Calculated properties

When SnCdS2 [P3m1, #156] is calculated with LDA, the average volume per atom is 24.4 Å^3/atom. When HgZn2CdSSe3 [Cm, #8] (biaxial ε∥ = -1.5%, (001) plane) is calculated with AM05, the calculated Eg (direct) is 0.512 eV.